At the HSE level, monoclinic La₂W₃O₁₂ in C2/c (temperature: 300) shows a relative contribution of four-phonon processes to the scattering of heat-carrying modes at 300 K, from the Boltzmann transport equation with HSE06 of 11.1 % and a Λ50 at 300 K (phonon BTE, HSE06) of 18.3 nm.

According to r2SCAN+rVV10, orthorhombic ThRhPd₂ in Cmcm (non-spin-polarized) has a heat of formation of -0.86 eV/atom.

According to r²SCAN, cubic pyrochlore Y₂Ge₂O₇(331) surface (remark: may be polar) has a surface energy γ of 1.62 J/m^2.

At the TASK level, InSiPS in P63mc shows a computed min. direct gap minus Eg (TASK mGGA) of 0.95 eV.

According to r²SCAN, trigonal In₄O in P-3m1 (spin-orbit: if heavy) has an Allen-Dynes logarithmic average frequency ωln (r2SCAN, any SOC correction included) of 6.1 meV, a clean-limit λL (r2SCAN, SOC-corrected where applicable) of 41 nm, a clean-limit coherence length (r2SCAN, with any SOC correction) of 199 nm, a relative width of the superconducting gap distribution on the Fermi surface in r2SCAN, with any spin-orbit coupling correction of 27 % and a λep⟨(ħω)²⟩ in r²SCAN, including any correction for spin–orbit coupling of 83 meV².

According to r2SCANh, monoclinic ZnGeAsP in Cc has a computed smallest direct band-gap energy Eg,dir of 1.77 eV, a computed fundamental gap including spin–orbit effects of 1.62 eV, a ρ of 4.81 g/cc and an energy relative to the most stable decomposition products of 3 meV atom⁻¹.

At the HSE level, orthorhombic Rh₂Ir in Pnma shows a heat of formation of -0.02 eV/atom.

At the r2SCAN+U level, orthorhombic YCuO₃ in Cmme shows a shear modulus of elasticity of 41 GPa and a Young modulus of 112 GPa.